Relaxed structures from a DFT study of these cases:
- H2 adsorbed on a full inhibitor layer of butylamine (bound by BuNH2 → C4H10N* + ½ H2; 5.6 per nm²) on bare TiN(100)
- the reaction C4H10N* + H2 → BuNH2 + H* at a full inhibitor layer of butylamine (bound by BuNH2 → C4H10N* + ½ H2; 5.6 per nm²) on bare TiN(100)

They can include metastable forms and reference structures, such as a clean host or a free molecule. Learned potentials proposed many of the starting structures, and made any amorphous part.

A slab (C40H102N90Ti80), relaxed in r2SCAN+rVV10 with the first 80 atoms held:
312
Lattice="13.3585 0 0 0 13.3585 0 0 0 30" pbc="T T F"
N 0 0 6
N 6.679 0 6
Ti 4.676 0.668 6
Ti 11.355 0.668 6
N 2.672 1.336 6
N 9.351 1.336 6
Ti 0.668 2.004 6
Ti 7.347 2.004 6
N 5.343 2.672 6
N 12.023 2.672 6
Ti 3.34 3.34 6
Ti 10.019 3.34 6
N 1.336 4.008 6
N 8.015 4.008 6
Ti 6.011 4.676 6
Ti 12.691 4.676 6
N 4.008 5.343 6
N 10.687 5.343 6
Ti 2.004 6.011 6
Ti 8.683 6.011 6
N 0 6.679 6
N 6.679 6.679 6
Ti 4.676 7.347 6
Ti 11.355 7.347 6
N 2.672 8.015 6
N 9.351 8.015 6
Ti 0.668 8.683 6
Ti 7.347 8.683 6
N 5.343 9.351 6
N 12.023 9.351 6
Ti 3.34 10.019 6
Ti 10.019 10.019 6
N 1.336 10.687 6
N 8.015 10.687 6
Ti 6.011 11.355 6
Ti 12.691 11.355 6
N 4.008 12.023 6
N 10.687 12.023 6
Ti 2.004 12.691 6
Ti 8.683 12.691 6
Ti 0 0 8.112
Ti 6.679 0 8.112
N 4.676 0.668 8.112
N 11.355 0.668 8.112
Ti 2.672 1.336 8.112
Ti 9.351 1.336 8.112
N 0.668 2.004 8.112
N 7.347 2.004 8.112
Ti 5.343 2.672 8.112
Ti 12.023 2.672 8.112
N 3.34 3.34 8.112
N 10.019 3.34 8.112
Ti 1.336 4.008 8.112
Ti 8.015 4.008 8.112
N 6.011 4.676 8.112
N 12.691 4.676 8.112
Ti 4.008 5.343 8.112
Ti 10.687 5.343 8.112
N 2.004 6.011 8.112
N 8.683 6.011 8.112
Ti 0 6.679 8.112
Ti 6.679 6.679 8.112
N 4.676 7.347 8.112
N 11.355 7.347 8.112
Ti 2.672 8.015 8.112
Ti 9.351 8.015 8.112
N 0.668 8.683 8.112
N 7.347 8.683 8.112
Ti 5.343 9.351 8.112
Ti 12.023 9.351 8.112
N 3.34 10.019 8.112
N 10.019 10.019 8.112
Ti 1.336 10.687 8.112
Ti 8.015 10.687 8.112
N 6.011 11.355 8.112
N 12.691 11.355 8.112
Ti 4.008 12.023 8.112
Ti 10.687 12.023 8.112
N 2.004 12.691 8.112
N 8.683 12.691 8.112
N 13.356 -0.001 10.234
Ti 4.673 0.67 10.228
Ti 11.355 0.669 10.23
N 9.35 1.335 10.235
Ti 0.667 2.002 10.23
Ti 7.348 2.006 10.23
N 5.343 2.671 10.235
Ti 3.339 3.34 10.23
Ti 10.019 3.343 10.228
N 1.334 4.008 10.234
Ti 6.008 4.673 10.229
Ti 12.689 4.677 10.231
N 10.686 5.346 10.235
Ti 2.004 6.013 10.234
Ti 8.683 6.013 10.233
N 6.68 6.681 10.24
Ti 4.674 7.338 10.231
Ti 11.356 7.348 10.232
N 2.673 8.016 10.237
Ti 0.672 8.683 10.233
Ti 7.337 8.697 10.244
N 12.02 9.352 10.237
Ti 3.346 10.016 10.236
Ti 10.006 10.021 10.244
N 8.015 10.687 10.217
Ti 6.024 11.36 10.237
Ti 12.69 11.352 10.233
N 4.008 12.022 10.235
Ti 2 12.69 10.228
Ti 8.68 12.68 10.239
N 6.68 0.004 10.252
N 2.671 1.335 10.25
N 12.023 2.672 10.251
N 8.015 4.009 10.253
N 4.006 5.34 10.25
N 0.001 6.679 10.252
N 9.346 8.017 10.26
N 5.343 9.35 10.256
N 1.338 10.685 10.255
N 10.687 12.022 10.255
Ti -0.001 -0.001 12.217
Ti 9.35 1.336 12.218
Ti 5.34 2.671 12.218
Ti 1.332 4.005 12.216
Ti 10.686 5.343 12.218
Ti 6.671 6.67 12.221
Ti 2.677 8.008 12.224
Ti 12.021 9.348 12.22
Ti 8.011 10.696 12.241
Ti 4.01 12.027 12.213
N 4.675 0.668 12.319
N 11.355 0.672 12.333
N 0.669 2.003 12.316
N 7.345 2.006 12.339
N 3.332 3.33 12.329
N 10.021 3.339 12.313
N 6.009 4.674 12.321
N 12.689 4.676 12.335
N 2.007 6.008 12.321
N 8.682 6.013 12.344
N 4.673 7.324 12.324
N 11.357 7.346 12.316
N 0.668 8.681 12.334
N 3.35 10.019 12.337
N 10.023 10.016 12.339
N 6.007 11.375 12.305
N 12.695 11.353 12.321
N 2.001 12.686 12.329
N 8.689 12.701 12.315
N 7.319 8.682 12.35
Ti 6.679 0.011 12.579
Ti 2.672 1.339 12.583
Ti 12.023 2.679 12.581
Ti 8.019 4.012 12.582
Ti 4.009 5.34 12.6
Ti 0.001 6.688 12.585
Ti 9.351 8.018 12.573
Ti 5.354 9.347 12.602
Ti 1.338 10.695 12.585
Ti 10.696 12.034 12.581
H 7.85 11.057 14.339
H 8.19 10.371 14.352
N 2.688 1.276 14.508
N 12.067 2.683 14.505
N 8.073 4.002 14.507
N 4.004 5.221 14.52
N 0.036 6.686 14.509
N 9.387 8.029 14.509
N 5.229 9.416 14.516
N 1.35 10.676 14.523
N 10.75 12.06 14.509
N 6.724 13.333 14.508
H 4.281 9.695 14.752
H 1.948 0.718 14.926
H 0.358 3.868 14.947
H 3.248 4.652 14.893
H 9.708 5.21 14.943
H 10.952 9.327 14.941
H 0.587 10.155 14.948
H 12.399 13.252 14.946
H 8.392 1.126 14.965
H 11.35 2.136 14.974
H 7.371 3.437 14.977
H 12.672 6.136 14.967
H 8.765 7.371 14.972
H 1.696 7.848 14.979
H 10.016 11.552 14.992
H 5.996 12.792 14.967
H 4.367 2.368 15.058
H 3.069 11.712 15.058
H 5.685 6.252 15.171
C 13.059 3.14 15.449
C 10.359 8.547 15.444
C 11.743 12.523 15.448
C 7.702 0.429 15.466
C 3.666 1.645 15.502
C 9.053 4.483 15.45
C 1.025 7.122 15.466
H 6.985 8.843 15.471
C 2.325 11.042 15.517
C 4.962 5.519 15.557
H 11.08 7.769 15.741
C 5.981 9.199 15.729
H 4.285 0.781 15.798
H 0.359 2.316 15.766
H 9.72 3.672 15.782
H 5.558 4.628 15.821
H 1.672 6.288 15.779
H 12.405 11.703 15.769
H 8.335 12.956 15.824
H 2.884 10.158 15.879
H 6.832 11.131 16.221
H 5.512 8.402 16.326
H 10.567 0.704 16.389
H 6.518 1.994 16.353
H 11.899 4.69 16.391
H 7.856 6.022 16.373
H 13.252 8.688 16.423
H 9.113 10.004 16.443
H 2.531 3.183 16.486
H 1.25 12.656 16.456
H 3.843 7.027 16.593
C 6.076 10.445 16.619
H 5.122 10.982 16.566
C 7.089 1.117 16.681
C 12.452 3.791 16.688
C 8.432 5.139 16.68
C 0.411 7.764 16.708
C 9.733 9.137 16.706
C 11.133 13.173 16.687
C 3.041 2.251 16.755
C 4.309 6.063 16.825
C 1.739 11.721 16.751
H 6.355 0.434 17.129
H 2.253 1.572 17.11
H 11.702 3.105 17.105
H 7.697 4.445 17.108
H 3.486 5.391 17.106
H 12.989 7.092 17.09
H 9.044 8.394 17.128
H 10.393 12.479 17.11
H 0.945 11.078 17.153
H 12.898 0.854 17.344
H 8.827 2.224 17.298
H 0.873 4.802 17.347
H 10.183 6.209 17.328
H 11.476 10.235 17.322
H 2.216 8.684 17.434
H 3.553 12.645 17.441
H 4.823 3.169 17.516
C 8.113 1.514 17.735
H 6.109 6.835 17.711
C 12.149 0.17 17.763
C 0.113 4.129 17.765
C 9.448 5.512 17.75
C 1.415 8.039 17.818
C 10.759 9.529 17.76
C 2.771 11.986 17.839
C 4.035 2.501 17.879
H 8.701 0.633 18.01
H 10.012 4.617 18.031
C 5.261 6.207 18.004
H 11.34 8.643 18.035
H 4.533 1.559 18.134
H 0.644 3.215 18.051
H 1.898 7.098 18.1
H 7.297 9.525 18.137
C 6.387 10.132 18.077
H 3.271 11.044 18.097
H 12.695 12.624 18.051
H 5.686 5.227 18.249
H 5.583 9.513 18.49
H 7.362 12.014 18.531
H 10.977 1.709 18.757
H 6.912 3.01 18.759
H 12.323 5.684 18.761
H 8.265 7.032 18.763
H 0.307 9.625 18.809
H 9.555 11.029 18.77
H 1.667 0.187 18.87
H 2.903 4.04 18.909
C 6.554 11.389 18.92
H 5.641 11.991 18.906
C 11.522 0.794 19.003
C 7.494 2.114 18.99
C 12.856 4.761 19.006
C 8.82 6.12 18.997
H 4.175 7.784 19.024
C 10.138 10.136 19.01
C 3.4 3.093 19.129
C 0.791 8.676 19.053
C 2.172 12.603 19.096
C 4.598 6.799 19.24
H 10.81 0.105 19.468
H 6.818 1.4 19.469
H 2.647 2.418 19.545
H 12.136 4.083 19.474
H 8.116 5.422 19.459
H 0.03 8.023 19.487
H 9.463 9.427 19.497
H 1.433 11.934 19.544
H 3.782 6.164 19.594
H 12.278 1.046 19.749
H 8.259 2.391 19.718
H 9.578 6.374 19.742
H 10.902 10.422 19.738
H 0.259 5.003 19.751
H 1.541 8.871 19.823
H 2.938 12.806 19.847
H 4.146 3.279 19.905
H 6.786 11.154 19.961
H 5.312 6.914 20.059

A slab (C40H102N90Ti80), relaxed in r2SCAN+rVV10 with the first 80 atoms held:
312
Lattice="13.3585 0 0 0 13.3585 0 0 0 30" pbc="T T F"
N 0 0 6
N 6.679 0 6
Ti 4.676 0.668 6
Ti 11.355 0.668 6
N 2.672 1.336 6
N 9.351 1.336 6
Ti 0.668 2.004 6
Ti 7.347 2.004 6
N 5.343 2.672 6
N 12.023 2.672 6
Ti 3.34 3.34 6
Ti 10.019 3.34 6
N 1.336 4.008 6
N 8.015 4.008 6
Ti 6.011 4.676 6
Ti 12.691 4.676 6
N 4.008 5.343 6
N 10.687 5.343 6
Ti 2.004 6.011 6
Ti 8.683 6.011 6
N 0 6.679 6
N 6.679 6.679 6
Ti 4.676 7.347 6
Ti 11.355 7.347 6
N 2.672 8.015 6
N 9.351 8.015 6
Ti 0.668 8.683 6
Ti 7.347 8.683 6
N 5.343 9.351 6
N 12.023 9.351 6
Ti 3.34 10.019 6
Ti 10.019 10.019 6
N 1.336 10.687 6
N 8.015 10.687 6
Ti 6.011 11.355 6
Ti 12.691 11.355 6
N 4.008 12.023 6
N 10.687 12.023 6
Ti 2.004 12.691 6
Ti 8.683 12.691 6
Ti 0 0 8.112
Ti 6.679 0 8.112
N 4.676 0.668 8.112
N 11.355 0.668 8.112
Ti 2.672 1.336 8.112
Ti 9.351 1.336 8.112
N 0.668 2.004 8.112
N 7.347 2.004 8.112
Ti 5.343 2.672 8.112
Ti 12.023 2.672 8.112
N 3.34 3.34 8.112
N 10.019 3.34 8.112
Ti 1.336 4.008 8.112
Ti 8.015 4.008 8.112
N 6.011 4.676 8.112
N 12.691 4.676 8.112
Ti 4.008 5.343 8.112
Ti 10.687 5.343 8.112
N 2.004 6.011 8.112
N 8.683 6.011 8.112
Ti 0 6.679 8.112
Ti 6.679 6.679 8.112
N 4.676 7.347 8.112
N 11.355 7.347 8.112
Ti 2.672 8.015 8.112
Ti 9.351 8.015 8.112
N 0.668 8.683 8.112
N 7.347 8.683 8.112
Ti 5.343 9.351 8.112
Ti 12.023 9.351 8.112
N 3.34 10.019 8.112
N 10.019 10.019 8.112
Ti 1.336 10.687 8.112
Ti 8.015 10.687 8.112
N 6.011 11.355 8.112
N 12.691 11.355 8.112
Ti 4.008 12.023 8.112
Ti 10.687 12.023 8.112
N 2.004 12.691 8.112
N 8.683 12.691 8.112
N 13.356 0 10.233
Ti 4.677 0.666 10.231
Ti 11.351 0.67 10.229
N 9.349 1.334 10.235
Ti 0.668 2.004 10.23
Ti 7.349 2.01 10.229
N 5.343 2.671 10.236
Ti 3.339 3.338 10.232
Ti 10.021 3.342 10.228
N 1.337 4.008 10.235
Ti 6.007 4.675 10.231
Ti 12.691 4.676 10.23
N 10.687 5.344 10.234
Ti 2.01 6.011 10.235
Ti 8.682 6.011 10.231
N 6.68 6.682 10.241
Ti 11.354 7.347 10.23
Ti 4.678 7.355 10.237
N 2.673 8.015 10.236
Ti 0.669 8.678 10.228
Ti 7.352 8.693 10.244
N 12.019 9.351 10.233
Ti 3.336 10.021 10.231
Ti 10.006 10.025 10.24
N 1.333 10.686 10.247
N 8.013 10.687 10.22
Ti 6.016 11.338 10.249
Ti 12.688 11.353 10.226
N 4.009 12.022 10.238
Ti 2.001 12.693 10.225
Ti 8.67 12.68 10.243
N 2.672 1.335 10.252
N 12.023 2.672 10.25
N 8.015 4.01 10.25
N 4.01 5.345 10.256
N 0.001 6.678 10.251
N 9.351 8.015 10.255
N 5.342 9.35 10.257
N 10.683 12.025 10.252
N 6.677 13.356 10.259
Ti 13.356 0 12.214
Ti 9.348 1.337 12.217
Ti 5.342 2.673 12.219
Ti 1.336 4.005 12.216
Ti 10.688 5.341 12.218
Ti 6.683 6.68 12.223
Ti 2.67 8.016 12.222
Ti 12.018 9.348 12.213
Ti 8.012 10.684 12.247
Ti 4 12.018 12.219
N 4.677 0.666 12.331
N 11.353 0.67 12.334
N 0.67 2.002 12.317
N 7.351 2.016 12.323
N 3.335 3.331 12.33
N 10.025 3.339 12.311
N 6.013 4.676 12.321
N 12.691 4.675 12.334
N 2.013 6.008 12.319
N 8.685 6.012 12.341
N 11.357 7.345 12.324
N 0.662 8.677 12.325
N 7.352 8.672 12.32
N 3.326 10.026 12.306
N 10.029 10.019 12.327
N 12.688 11.355 12.304
N 1.996 12.686 12.329
N 8.677 12.701 12.328
N 4.678 7.353 12.365
N 5.993 11.338 12.362
Ti 6.68 0.016 12.573
Ti 2.674 1.339 12.582
Ti 12.024 2.679 12.578
Ti 8.019 4.012 12.578
Ti 4.014 5.343 12.592
Ti 0.005 6.685 12.577
Ti 9.358 8.019 12.575
Ti 5.333 9.353 12.626
Ti 1.327 10.692 12.562
Ti 10.695 12.034 12.576
H 8.283 10.225 14.353
H 8.027 10.948 14.376
N 6.71 0.097 14.501
N 2.679 1.274 14.512
N 12.069 2.677 14.504
N 8.09 4.002 14.501
N 4.033 5.218 14.516
N 0.087 6.661 14.501
N 9.413 8.08 14.514
N 1.286 10.643 14.483
N 10.757 12.045 14.501
N 5.262 9.311 14.556
H 1.92 0.735 14.922
H 0.379 3.834 14.949
H 3.267 4.665 14.895
H 9.732 5.206 14.917
H 1.773 7.803 14.932
H 4.827 8.472 14.937
H 11.122 9.204 14.896
H 0.535 10.1 14.901
H 12.38 13.272 14.934
H 8.435 1.166 14.971
H 11.344 2.138 14.971
H 7.401 3.424 14.976
H 12.745 6.094 14.971
H 8.695 7.56 15.012
H 10.066 11.475 14.98
H 2.995 11.689 15.009
H 5.848 13.2 14.973
H 4.389 2.307 15.08
H 5.781 6.151 15.144
H 6.207 11.048 15.177
C 9.08 4.482 15.433
C 1.11 7.077 15.431
C 10.474 8.478 15.415
C 11.743 12.528 15.438
C 7.721 0.479 15.456
C 3.65 1.62 15.518
C 13.064 3.12 15.45
C 5.013 5.473 15.543
C 2.267 11.003 15.471
C 5.631 10.229 15.614
H 1.759 6.234 15.716
H 11.13 7.629 15.667
H 4.224 0.735 15.847
H 0.35 2.287 15.773
H 9.746 3.669 15.763
H 5.558 4.552 15.818
H 2.848 10.121 15.788
H 12.421 11.72 15.751
H 8.326 12.973 15.778
H 4.744 10.695 16.067
H 7.23 8.969 16.235
H 7.919 6.043 16.349
H 10.559 0.696 16.39
H 6.583 2.05 16.388
H 11.918 4.686 16.384
H 0.018 8.639 16.42
H 1.171 12.597 16.413
H 2.553 3.204 16.476
H 9.394 10.017 16.46
H 3.996 7.064 16.569
C 7.133 1.151 16.692
C 12.463 3.784 16.685
C 8.472 5.15 16.663
C 0.535 7.713 16.691
C 9.961 9.113 16.705
C 6.439 9.552 16.717
C 1.671 11.667 16.706
C 11.125 13.162 16.681
C 3.032 2.26 16.758
C 4.402 6.074 16.807
H 6.381 0.476 17.123
H 2.223 1.607 17.115
H 11.706 3.107 17.104
H 7.722 4.471 17.088
H 3.538 5.46 17.097
H 13.118 7.043 17.087
H 0.883 11.014 17.105
H 10.385 12.462 17.092
H 9.241 8.425 17.165
H 5.792 8.833 17.235
H 7.68 11.239 17.212
H 12.898 0.824 17.347
H 8.906 2.18 17.344
H 0.891 4.783 17.344
H 10.247 6.178 17.313
H 11.78 10.119 17.253
H 2.357 8.624 17.385
H 3.475 12.599 17.383
H 4.839 3.129 17.521
C 9.491 5.506 17.736
H 6.258 6.717 17.669
C 11.049 9.444 17.716
C 7.056 10.504 17.738
C 12.14 0.148 17.762
C 8.155 1.498 17.763
C 0.126 4.118 17.763
C 1.562 7.98 17.782
C 2.698 11.941 17.791
C 4.027 2.491 17.886
H 8.697 0.59 18.046
H 10.028 4.598 18.029
C 5.363 6.173 17.981
H 11.596 8.529 17.962
H 3.202 11.002 18.049
H 5.423 11.908 18.047
H 12.674 12.596 18.049
H 0.649 3.201 18.053
H 2.047 7.037 18.052
H 4.493 1.536 18.155
H 5.706 5.168 18.255
H 7.739 9.933 18.374
C 6.061 11.239 18.624
H 8.35 7.071 18.728
H 1.621 0.156 18.831
H 10.993 1.704 18.761
H 7.006 3.048 18.763
H 12.348 5.684 18.754
H 0.492 9.571 18.807
H 9.975 10.994 18.799
H 2.943 4.08 18.892
C 11.521 0.777 19.003
C 7.534 2.122 19.006
C 12.871 4.757 19.002
C 8.873 6.143 18.974
H 4.426 7.867 18.961
C 0.97 8.614 19.034
C 10.522 10.069 19
C 3.406 3.118 19.126
C 2.115 12.565 19.051
C 4.758 6.854 19.201
H 5.41 10.537 19.152
H 8.144 5.472 19.436
H 6.579 11.842 19.375
H 10.797 0.101 19.466
H 6.808 1.444 19.462
H 2.628 2.473 19.546
H 12.144 4.087 19.468
H 0.21 7.967 19.48
H 9.839 9.388 19.515
H 1.371 11.907 19.507
H 3.889 6.305 19.573
H 0.276 4.993 19.747
H 9.634 6.377 19.722
H 11.337 10.306 19.688
H 12.282 1.012 19.751
H 8.292 2.357 19.756
H 1.738 8.796 19.789
H 2.892 12.757 19.795
H 4.153 3.288 19.904
H 5.481 6.924 20.017

A slab (C40H100N90Ti80), relaxed in r2SCAN+rVV10 with the first 80 atoms held:
310
Lattice="13.3585 0 0 0 13.3585 0 0 0 30" pbc="T T F"
N 0 0 6
N 6.679 0 6
Ti 4.676 0.668 6
Ti 11.355 0.668 6
N 2.672 1.336 6
N 9.351 1.336 6
Ti 0.668 2.004 6
Ti 7.347 2.004 6
N 5.343 2.672 6
N 12.023 2.672 6
Ti 3.34 3.34 6
Ti 10.019 3.34 6
N 1.336 4.008 6
N 8.015 4.008 6
Ti 6.011 4.676 6
Ti 12.691 4.676 6
N 4.008 5.343 6
N 10.687 5.343 6
Ti 2.004 6.011 6
Ti 8.683 6.011 6
N 0 6.679 6
N 6.679 6.679 6
Ti 4.676 7.347 6
Ti 11.355 7.347 6
N 2.672 8.015 6
N 9.351 8.015 6
Ti 0.668 8.683 6
Ti 7.347 8.683 6
N 5.343 9.351 6
N 12.023 9.351 6
Ti 3.34 10.019 6
Ti 10.019 10.019 6
N 1.336 10.687 6
N 8.015 10.687 6
Ti 6.011 11.355 6
Ti 12.691 11.355 6
N 4.008 12.023 6
N 10.687 12.023 6
Ti 2.004 12.691 6
Ti 8.683 12.691 6
Ti 0 0 8.112
Ti 6.679 0 8.112
N 4.676 0.668 8.112
N 11.355 0.668 8.112
Ti 2.672 1.336 8.112
Ti 9.351 1.336 8.112
N 0.668 2.004 8.112
N 7.347 2.004 8.112
Ti 5.343 2.672 8.112
Ti 12.023 2.672 8.112
N 3.34 3.34 8.112
N 10.019 3.34 8.112
Ti 1.336 4.008 8.112
Ti 8.015 4.008 8.112
N 6.011 4.676 8.112
N 12.691 4.676 8.112
Ti 4.008 5.343 8.112
Ti 10.687 5.343 8.112
N 2.004 6.011 8.112
N 8.683 6.011 8.112
Ti 0 6.679 8.112
Ti 6.679 6.679 8.112
N 4.676 7.347 8.112
N 11.355 7.347 8.112
Ti 2.672 8.015 8.112
Ti 9.351 8.015 8.112
N 0.668 8.683 8.112
N 7.347 8.683 8.112
Ti 5.343 9.351 8.112
Ti 12.023 9.351 8.112
N 3.34 10.019 8.112
N 10.019 10.019 8.112
Ti 1.336 10.687 8.112
Ti 8.015 10.687 8.112
N 6.011 11.355 8.112
N 12.691 11.355 8.112
Ti 4.008 12.023 8.112
Ti 10.687 12.023 8.112
N 2.004 12.691 8.112
N 8.683 12.691 8.112
N -0.001 0 10.236
Ti 4.674 0.668 10.232
Ti 11.354 0.668 10.232
N 9.35 1.336 10.236
Ti 0.667 2.004 10.232
Ti 7.346 2.004 10.232
N 5.343 2.672 10.236
Ti 3.339 3.34 10.232
Ti 10.017 3.34 10.232
N 1.335 4.008 10.236
Ti 6.01 4.676 10.232
Ti 12.69 4.676 10.232
N 10.686 5.344 10.236
Ti 2.002 6.011 10.231
Ti 8.682 6.012 10.232
N 6.678 6.68 10.236
Ti 4.675 7.347 10.232
Ti 11.353 7.347 10.232
N 2.671 8.015 10.236
Ti 0.667 8.684 10.232
Ti 7.345 8.683 10.232
N 12.022 9.351 10.235
Ti 3.339 10.019 10.232
Ti 10.018 10.019 10.232
N 8.014 10.687 10.236
Ti 6.011 11.356 10.232
Ti 12.69 11.355 10.232
N 4.007 12.023 10.236
Ti 2.003 12.691 10.232
Ti 8.682 12.69 10.232
N 6.679 0 10.252
N 2.671 1.336 10.252
N 12.022 2.672 10.252
N 8.014 4.008 10.252
N 4.007 5.343 10.252
N -0.001 6.679 10.252
N 9.35 8.015 10.252
N 5.343 9.351 10.252
N 1.336 10.687 10.252
N 10.686 12.023 10.252
Ti 13.356 -0.001 12.22
Ti 9.349 1.334 12.22
Ti 5.341 2.671 12.219
Ti 1.334 4.006 12.219
Ti 10.684 5.342 12.22
Ti 6.676 6.678 12.22
Ti 2.67 8.014 12.22
Ti 12.02 9.35 12.219
Ti 8.013 10.686 12.22
Ti 4.005 12.022 12.22
N 4.676 0.668 12.315
N 11.352 0.667 12.338
N 0.669 2.003 12.316
N 7.344 2.003 12.339
N 3.337 3.339 12.339
N 10.02 3.339 12.316
N 6.012 4.675 12.316
N 12.688 4.675 12.338
N 2.005 6.011 12.316
N 8.68 6.011 12.339
N 4.673 7.347 12.338
N 11.356 7.347 12.316
N 0.665 8.682 12.338
N 7.348 8.683 12.316
N 3.341 10.019 12.317
N 10.016 10.019 12.338
N 6.008 11.355 12.339
N 12.692 11.354 12.316
N 2.001 12.69 12.338
N 8.684 12.69 12.315
Ti 6.68 0.006 12.584
Ti 2.672 1.341 12.584
Ti 12.023 2.677 12.583
Ti 8.016 4.013 12.584
Ti 4.008 5.349 12.584
Ti 0.001 6.685 12.584
Ti 9.351 8.021 12.583
Ti 5.344 9.357 12.584
Ti 1.337 10.693 12.584
Ti 10.687 12.028 12.584
N 2.721 1.324 14.509
N 12.072 2.664 14.508
N 8.065 3.999 14.509
N 4.057 5.334 14.509
N 0.049 6.67 14.508
N 9.401 8.009 14.508
N 5.391 9.342 14.509
N 1.384 10.677 14.509
N 10.737 12.015 14.509
N 6.73 13.346 14.509
H 9.711 5.19 14.948
H 11.049 9.196 14.949
H 12.384 13.204 14.95
H 2.013 0.762 14.973
H 8.376 1.177 14.95
H 11.361 2.106 14.974
H 4.372 2.506 14.954
H 7.36 3.436 14.976
H 0.365 3.846 14.951
H 3.351 4.769 14.973
H 12.702 6.105 14.973
H 5.707 6.517 14.954
H 8.693 7.449 14.976
H 1.698 7.856 14.952
H 4.678 8.787 14.974
H 0.672 10.119 14.973
H 7.046 10.518 14.955
H 10.031 11.452 14.975
H 3.038 11.854 14.956
H 6.029 12.775 14.974
C 7.719 0.449 15.453
C 3.711 1.781 15.455
C 13.062 3.12 15.453
C 9.055 4.462 15.451
C 5.046 5.791 15.455
C 1.039 7.128 15.453
C 10.392 8.469 15.451
C 6.382 9.795 15.455
C 2.374 11.13 15.456
C 11.727 12.476 15.452
H 4.368 0.956 15.775
H 0.361 2.296 15.774
H 9.717 3.641 15.773
H 5.704 4.967 15.776
H 1.698 6.305 15.773
H 11.052 7.647 15.772
H 7.036 8.969 15.778
H 3.028 10.304 15.778
H 12.388 11.655 15.773
H 8.38 12.987 15.774
H 10.553 0.661 16.388
H 6.541 1.991 16.387
H 2.537 3.325 16.388
H 11.892 4.667 16.388
H 7.879 6.004 16.387
H 3.876 7.337 16.389
H 13.226 8.672 16.39
H 9.217 10.012 16.387
H 5.211 11.342 16.388
H 1.206 12.679 16.39
C 7.108 1.103 16.689
C 3.101 2.434 16.691
C 12.453 3.775 16.689
C 8.445 5.115 16.688
C 4.436 6.444 16.691
C 0.429 7.78 16.691
C 9.782 9.122 16.688
C 5.773 10.451 16.691
C 1.765 11.786 16.692
C 11.117 13.129 16.689
H 6.37 0.41 17.116
H 2.36 1.744 17.116
H 11.71 3.086 17.113
H 7.706 4.423 17.114
H 3.692 5.755 17.113
H 13.043 7.09 17.112
H 9.042 8.431 17.114
H 5.031 9.762 17.116
H 1.02 11.098 17.115
H 10.376 12.438 17.113
H 12.883 0.813 17.337
H 8.871 2.154 17.331
H 4.865 3.481 17.337
H 0.861 4.815 17.338
H 10.209 6.163 17.333
H 6.202 7.483 17.343
H 2.196 8.817 17.344
H 11.546 10.168 17.334
H 7.537 11.496 17.339
H 3.533 12.823 17.343
C 12.138 0.127 17.76
C 8.129 1.466 17.758
C 4.121 2.794 17.761
C 0.115 4.13 17.761
C 9.466 5.476 17.758
C 5.455 6.799 17.765
C 1.448 8.133 17.764
C 10.803 9.482 17.758
C 6.793 10.809 17.763
C 2.785 12.139 17.765
H 8.683 0.565 18.042
H 4.673 1.892 18.045
H 0.664 3.226 18.044
H 10.018 4.574 18.042
H 6.003 5.894 18.049
H 1.994 7.227 18.048
H 11.355 8.579 18.041
H 7.344 9.906 18.045
H 3.332 11.234 18.048
H 12.687 12.582 18.044
H 1.625 0.324 18.766
H 10.974 1.667 18.763
H 6.962 3.003 18.76
H 2.955 4.332 18.764
H 12.312 5.671 18.764
H 8.299 7.013 18.761
H 4.292 8.339 18.766
H 0.289 9.675 18.767
H 9.637 11.019 18.761
H 5.628 12.346 18.767
C 11.518 0.75 19.004
C 7.511 2.089 19.003
C 3.502 3.417 19.006
C 12.855 4.753 19.005
C 8.847 6.098 19.003
C 4.835 7.422 19.008
C 0.828 8.756 19.008
C 10.184 10.104 19.003
C 6.174 11.43 19.008
C 2.166 12.763 19.008
H 10.809 0.063 19.474
H 6.806 1.4 19.476
H 2.796 2.729 19.477
H 12.144 4.067 19.474
H 8.141 5.41 19.474
H 4.124 6.736 19.477
H 0.114 8.071 19.474
H 9.477 9.416 19.473
H 5.466 10.742 19.477
H 1.453 12.079 19.476
H 12.281 1 19.746
H 8.274 2.344 19.741
H 4.265 3.67 19.745
H 0.259 5.001 19.747
H 9.61 6.351 19.742
H 10.947 10.356 19.743
H 6.937 11.681 19.749
H 5.597 7.671 19.751
H 1.589 9 19.752
H 2.928 13.01 19.751
